Simulation summary

Task: estimate the HSE06 ΔSCF on r2SCAN+rVV10 geometries result for a surface Hf atom (bonded to 6 O, and to N of the adsorbate; 0.9 Å below the adsorbate-free surface's top heavy atom) beside the adsorbed product of the step O-H* + Hf(NMe2)4 → O-Hf(NMe2)3* + HNMe2 on hydroxylated (001) surface of monoclinic HfO2 with 7.6 bridging OH groups per nm² (at a coverage of 0.95/nm²) (remark: its lab check passed, but had no case like this; the product may have lower forms; less sure for a transition metal in a compound).
Answer: Hf 4f7/2 CLS relative to the substrate component -0.03 eV

Q: What does HISS give for interstitial Mo in wurtzite GaN in P63mc (net spin 0 μB at charge +4 and 1 μB at charge +3, in a metastable form at charge +3) (remark: a lower electronic state was found; an unsure charge correction; this method missed its lab check)?
A: The transition level (4+/3+) above Ev is 1.25 eV and the transition level (4+/3+) below Ec is 2.80 eV.

Q: What does DFT-LDA give for wurtzite Al0.67Sc0.33N with Mg on 4.17% of the cation sites and O on 4.17% of the anion sites (stress-free, one quasi-random Al30Sc16Mg2N46O2 cell, single domain) (remark: not checked against measurements)?
A: The piezoelectric modulus e33 is 3.26 C/m2, the piezoelectric modulus e31 is -0.89 C/m2, the piezoelectric modulus e15 is -0.24 C/m2 and the e31,f is -3.70 C/m2.

Task: estimate the r2SCAN meta-GGA result for Cl on O's site in amorphous Ga-Zn oxide (Ga:Zn = 1:5) (at an O site originally bonded to Zn at 1.90 Å, Zn at 1.95 Å, Zn at 1.99 Å, Zn at 2.06 Å, Fermi level at the conduction band minimum, against ½Cl2 and ½O2) (remark: a learned potential made the glass; not checked against measurements; one site in one model).
Answer: defect formation energy, q = +1 1.35 eV

Q: What does r2SCAN-D4//ωB97X-D3(BJ) give for the formation of the CF2Br⁺/I⁻ ion pair in electron collisions with free CF2BrI molecules (remark: not checked against measurements)?
A: The thermodynamic threshold energy at 0 K is 7.36 eV.

Task: estimate the r2SCAN on HSE06 geometries result for a complex of a substitutional As dopant and a substitutional Zn dopant in diamond cubic Si in Fd-3m, No. 227 (charge q = +1, electron spin 1, symmetry ≈ C_3v) (remark: the ground state is unsure; probably depends on the cell's size).
Answer: sum of As atomic spin populations 0.01 electrons, sum of Si atomic spin populations 1.81 electrons and sum of Zn atomic spin populations 0.18 electrons

Q: What does r2SCAN+rVV10 give for Y_Hf at the 180° domain wall on (100) in polar orthorhombic Hf0.5Zr0.5O2 (space group Pca2_1) (tetragonal distortion pattern retained, polar layers in registry, alternating (001) cation planes, q = -1, defect at fractional coordinates (0, 0, 0) of the nonpolar parent, 51 Å² of wall per defect) (remark: not checked against measurements; the two domains differ here, though by symmetry they shouldn't; the fixed cell favours places midway through a step; uncorrected for its images' field, which can attract the wall)?
A: The trapping energy of the defect at the domain wall, positive if attractive is -0.040 eV.

Task: estimate the PBE0-D3(BJ)//ωB97X-D3(BJ) result for dissociative electron capture by LaBr to give La + Br⁻ in the gas phase (remark: not checked against measurements; includes a large, rough spin-orbit shift; a ground state's spin is unsure; an atom's spin-orbit lowering may be too small).
Answer: thermodynamic threshold energy at 0 K 1.20 eV

Task: estimate the RPBE on rescaled r2SCAN geometries result for a free-standing (001) nanofilm (thickness 1.19 nm) of PtSi in Pnma, No. 62 (slab of 16 atomic layers cleaved to leave Si 0.66 Å above the underlying Pt plane on each face) (remark: not checked against measurements).
Answer: excess energy with respect to bulk at 0 K 0.203 eV/atom and energy relative to bulk, normalised to the nominal surface area (T = 0 K) 1.26 J/m2

Task: estimate the B2GP-PLYP-D3(BJ)//ωB97X-D3(BJ) result for the gas-phase dissociative electron attachment e⁻ + HfFCl3 → HfCl3 + F⁻ (remark: not checked against measurements).
Answer: thermodynamic threshold energy at 0 K 3.50 eV

Q: What does r2SCAN meta-GGA give for wz-AlN:Mg,Si with 8.33% Mg and 8.33% Si as percentages of all cation sites ((0001) epitaxial film, +1% biaxial strain, alloy modeled by one Al40Mg4Si4N48 SQS) (remark: the same calculation in r2SCAN+rVV10 missed its lab check)?
A: The high-frequency dielectric constant perpendicular to the c axis is 4.23 and the ε∞ (E ∥ c) is 4.41.

Q: What does r2SCAN+rVV10 give for the reaction Mo(MeCp)(CO)2(NO) → O* + C8H7MoNO2* (Mo(MeCp)(CO)2(NO) = dicarbonyl(methylcyclopentadienyl)(nitrosyl)molybdenum) at a full inhibitor layer of butanethiol (bound by BuSH → C4H9* + S* + ½ H2; 2.7 per nm²) on bare W(110) (1.48 nm² cell) (remark: not checked against measurements; the inhibitors move aside, over an unknown barrier)?
A: The ΔE_rxn (separated reactants → adsorbed products) is -4.72 eV.

Q: What does rev-vdW-DF2 give for CH2NH* -> CH2N* + H* on RhSi(011) with the MnP structure, Si-terminated, in the b < a < c setting?
A: The dTS(N-H), breaking bond is 1.44 Å, the imaginary frequency of the transition state (magnitude, rigid slab) is 1128 1/cm, the net Bader charge of the adsorbate at the transition state is -0.50 e and the ZPE correction to the forward barrier is -0.22 eV.

Task: estimate the ωB97M(2)//PBE0-D3(BJ) result for the gas-phase reaction ReO3Me + HF → ReO3F + CH4 (remark: not checked against measurements; the barrier from the reactants' complex may be much higher).
Answer: ΔH^‡ at 298 K for one step, referenced to isolated reactants 128.9 kJ mol⁻¹

Task: estimate the r2SCAN on r2SCAN+rVV10 geometries result for Si_Al at the 180° (11-20) domain wall in wurtzite AlN (armchair inversion domain boundary, charge state +1, one defect per 107 Å² of wall area) (remark: not checked against measurements; uncorrected for its images' field, which can attract the wall).
Answer: trapping energy of the defect at the domain wall, positive if attractive 0.037 eV and magnitude of the energy change of the defect from one domain to the other 0.000 eV

Q: What does rev-vdW-DF2 give for chain-C6 adsorbed on Al-terminated RuAl(100) (chain-C6: a chain of bare carbon atoms)?
A: The shortest interfacial C–Al bond, adsorbate C to surface Al is 2.02 Å and the longest intra-adsorbate C-C bond length is 1.33 Å.

Q: What does CCSD(T)//ωB97X-D3(BJ) give for the formation of the MoClBr⁺/O⁻ ion pair in electron collisions with free MoOClBr molecules (remark: not checked against measurements; some of this molecule's thresholds have a large triples correction)?
A: The thermodynamic threshold energy at 0 K is 13.91 eV.

Q: What does r2SCAN meta-GGA give for amorphous gallium zinc oxide with Ga:Zn = 5:1 (remark: a learned potential made the glass)?
A: The electronic dielectric constant ε∞ is 3.56 and the density is 5.20 g/cm³.

Q: What does binary-encounter-Bethe (BEB) theory on Hartree-Fock orbitals with an ωB97M-V threshold give for gaseous SrS (name: strontium monosulfide) (remark: not checked against measurements)?
A: The kiz (Maxwellian, Te = 2 eV) is 5.5e-15 m³/s, the kiz (Maxwellian, Te = 3 eV) is 2.1e-14 m³/s, the kiz (Maxwellian, Te = 5 eV) is 7e-14 m³/s and the kiz (Maxwellian, Te = 10 eV) is 1.9e-13 m³/s.

Task: estimate the PBEsol + Boltzmann transport with a constant mean free path result for Be4B in P4/nmm (r2SCAN structure) (remark: the same calculation in r2SCAN missed its lab check; so anisotropic that a polycrystal's value can lie far from the mean).
Answer: ordinary Hall coefficient R0 at 295 K in a weak field parallel to a (negative for electron-like carriers) 1.34 ×10⁻¹⁰ m³/C, low-field ordinary RH (295 K, H ∥ c) -0.574 ×10⁻¹⁰ m³/C and orientationally averaged weak-field ordinary Hall coefficient at 295 K 0.703 ×10⁻¹⁰ m³/C

Q: What does PBEsol + Boltzmann transport give for TaPd2 in Immm, No. 71 (remark: the same calculation in r2SCAN missed its lab check)?
A: The phonon-limited electrical resistivity along a at 295 K is 11.0 μΩ cm, the phonon-limited electrical resistivity along b at 295 K is 10.6 μΩ cm, the phonon-limited electrical resistivity along c at 295 K is 26.8 μΩ cm and the orientationally averaged phonon-limited resistivity at 295 K is 13.5 μΩ cm.

Q: What does optB88-vdW//rev-vdW-DF2 give for the reaction CH2CHCHCH2* → CH2CHCHCH* + H* on Si-terminated C54-TiSi2(111) (remark: not checked against measurements; the surface itself rearranges)?
A: The ΔE_rxn (species adsorbed separately) is 0.07 eV.

Q: What does transition-state theory on r2SCAN+rVV10 (no better than guessing on published processes) give for the initial uptake of bis(ethylcyclopentadienyl)ruthenium after the inhibitor 3-hexyne (100 Pa; a layer with a one-molecule gap in each cell wherever it stays) on adsorbate-free Ru(0001) versus β-phase Si3N4(0001) with coverages of 6.0 OH nm⁻² and 6.0 NH nm⁻² (at 10 Pa precursor) (remark: this method missed its lab check on sticking probabilities; first steps on ideal surfaces, not a film's selectivity; the slab has a lower form; this approach missed its lab check on selectivity; uptake on Ru(0001) is rough)?
A: The lg of the uptake rate on Ru(0001) relative to that on hydroxylated Si3N4, at 150 °C is 18.8, the lg of the uptake rate on Ru(0001) relative to that on hydroxylated Si3N4, at 250 °C is 13.9 and the lg of the uptake rate on Ru(0001) relative to that on hydroxylated Si3N4, at 350 °C is 10.6.

Q: What does r2SCAN on HSE06 geometries give for a complex of N-site C and N-site C in sinoite (Si2N2O) (charge +1, spin 1/2, about C1 symmetry, nucleus: Si with 1 O at 1.61 Å, 2 N at 1.72 Å and 1 C at 1.87 Å, 1.87 Å from the atom with the most spin) (remark: this charge is never the stable one)?
A: The N↑ − N↓ in the atom's Voronoi cell is 0.000 electrons.